DFT results

crystal & space group & case & functional & remark & result \\
\hline
Pt₂PdNi₄ & C2/m & alternating spin-up and spin-down (010) planes & PBEsol & doubtful: a label or description may not fit the structure that was computed & density of states N(E) averaged over approximately EF ± 0.4 eV 1.913 states/eV per atom; maximum spin magnetic moment on a single atom 0.495 μ_B; relative energy E_rel (FM-initialized state taken as zero) 39.03 meV per Ni atom \\
Ba₂Ru₂O₇ & Fd3̄m & - & PBEsol & - & density of states N(E) averaged over approximately EF ± 0.4 eV 0.833 states/eV per atom \\
CoIn2 & Fddd & at 2.5 GPa & HSE06 & - & density of states N(E) averaged over approximately EF ± 0.4 eV 0.441 states/eV per atom \\
MoPt₃S₈ & C2/m & - & r2SCAN+rVV10 & - & density of states N(E) averaged over approximately EF ± 0.4 eV 0.285 states/eV per atom \\
Ir₂Co₈NiRh & C2 & - & PBEsol & - & density of states N(E) averaged over approximately EF ± 0.4 eV 1.392 states/eV per atom; electron spin polarization in an energy window around EF -24.80 %; maximum spin magnetic moment on a single atom 1.638 μ_B \\
Ca₂Cu₆P₅ & I4/mmm & biaxial ε∥ = -0.8%, (001) plane & r2SCAN+D3(BJ) & - & density of states N(E) averaged over approximately EF ± 0.4 eV 0.190 states/eV per atom \\
Y3PS2 & C2/m & Immm order & MS2 & - & density of states N(E) averaged over approximately EF ± 0.4 eV 0.360 states/eV per atom \\
Y₄BiTe₃ & Pmmm & - & PBEsol & - & density of states N(E) averaged over approximately EF ± 0.4 eV 0.503 states/eV per atom; ΔE relative to the I4/mmm configuration 1.387 meV/atom \\
Pt₁₀SeS₇ & P1 & - & PBEsol & - & density of states N(E) averaged over approximately EF ± 0.4 eV 0.309 states/eV per atom \\
YMnFeSi₂ & F222 & at 6 GPa & SOGGA & - & density of states N(E) averaged over approximately EF ± 0.4 eV 0.734 states/eV per atom; electron spin polarization in an energy window around EF -34.43 %; maximum spin magnetic moment on a single atom 1.857 μ_B \\
Hf₂ZrCo₉ & R3̄m & - & PBEsol & - & density of states N(E) averaged over approximately EF ± 0.4 eV 1.509 states/eV per atom \\
MoSnTe₄ & Cmc2₁ & in the unit cell of ZrSnTe₄ & mBEEF & - & density of states N(E) averaged over approximately EF ± 0.4 eV 0.387 states/eV per atom; electron spin polarization in an energy window around EF 4.24 %; maximum spin magnetic moment on a single atom 1.238 μ_B \\
HfZr₂Co₉ & R3̄m & - & HSE06 & - & density of states N(E) averaged over approximately EF ± 0.4 eV 0.775 states/eV per atom \\
orthorhombic MnAl₆ & - & -0.8% axial strain in the [010] direction & PBEsol & - & density of states N(E) averaged over approximately EF ± 0.4 eV 0.333 states/eV per atom; E_strained − E_unstrained 0.537 meV/atom; longitudinal stress in uniaxial tension (+) or compression (−) -1.451 GPa \\
Zr3As4 & I-43d & -0.8% uniaxial strain along [001] & PBEsol & - & density of states N(E) averaged over approximately EF ± 0.4 eV 0.268 states/eV per atom; E_strained − E_unstrained 0.751 meV/atom; longitudinal stress in uniaxial tension (+) or compression (−) -1.565 GPa \\
Ca₄PtAg & C2/c & biaxial ε∥ = +0.8%, (001) plane & r2SCAN & - & density of states N(E) averaged over approximately EF ± 0.4 eV 0.602 states/eV per atom; E_strained − E_unstrained 0.606 meV/atom; avg. in-plane stress (+ = tension) 0.456 GPa \\
ZrTaNbMoS₈ & Pmm2 & - & r2SCAN & - & density of states N(E) averaged over approximately EF ± 0.4 eV 0.364 states/eV per atom; electron spin polarization in an energy window around EF 20.81 %; maximum spin magnetic moment on a single atom 0.438 μ_B \\
TiW₂ & P6₃/mmc & - & PBEsol & - & density of states N(E) averaged over approximately EF ± 0.4 eV 0.600 states/eV per atom \\
HfSnPt₂Se₈ & C2/m & - & LDA & - & density of states N(E) averaged over approximately EF ± 0.4 eV 0.220 states/eV per atom \\
Nb₄WCr₃N₄ & Amm2 & +0.5% axial strain in the [100] direction & r2SCAN+rVV10 & - & density of states N(E) averaged over approximately EF ± 0.4 eV 0.351 states/eV per atom \\
Ba₂Bi₂S₇ & Imma & - & PBEsol & - & density of states N(E) averaged over approximately EF ± 0.4 eV 0.276 states/eV per atom \\
Ni₆Cu₂Sn₄BiSb & P1 & - & PBEsol & - & density of states N(E) averaged over approximately EF ± 0.4 eV 0.477 states/eV per atom \\
Sr₄Zn₈SnGeSi₆ & I4̄2m & at 2.5 GPa & PBEsol & - & density of states N(E) averaged over approximately EF ± 0.4 eV 0.176 states/eV per atom \\
Ti₂Zr₂Se₇Te & Pm & - & vdW-DF & - & density of states N(E) averaged over approximately EF ± 0.4 eV 0.294 states/eV per atom \\